{"compound": "Ti4VB6", "space_group": "Cmmm", "method": "r2SCAN", "plasma frequency [eV]": 3.50, "rms Fermi velocity [×10⁵ m/s]": 3.07, "resistivity times mean free path [×10⁻¹⁶ Ω m²]": 13.5, "lowest plasma frequency [eV]": 2.31, "highest plasma frequency [eV]": 4.54, "resistivity times mean free path along best axis [×10⁻¹⁶ Ω m²]": 8.08}